Computed values

Task: estimate the PBEsol+D3(BJ) result for the (100) surface of NaAgO2 (space group C2/m) (5.6 Å film).
Answer: theoretical bandgap energy 0.65 eV

Task: estimate the rev-vdW-DF2 result for a sheet of GeSb2Se4 (space group R3m) (1 layer) (remark: doubtful: the gap is so narrow that the bands may be crossed or inverted).
Answer: theoretical bandgap energy 0.07 eV